Calculated properties

According to HSE06-D3(BJ), the band of the O-H stretch of hydrogen-bonded OH bonded to Hf and Si (one mode per cell) at the reacting site before the step O-HfCl3* + H2 → O-HfHCl2* + HCl (earlier: HfCl4 binds at O-H and loses Cl as HCl) on Q³ α-cristobalite SiO2(101) surface (4.9 SiOH nm⁻²) (1.6 nm² cell) (remark: not checked against measurements) has an absolute IR intensity A per cell (E-field perpendicular to the surface) of 0.2 km/mol.